Calculated properties

With vdW-DF2, we obtain for AlMeCl2 adsorbed on bare W(110) (coverage 0.88 per nm², intact) (remark: at best metastable, as a reacted form is lower in r2SCAN+rVV10) a shortest bond from adsorbate Al to surface W of 2.77 angstrom.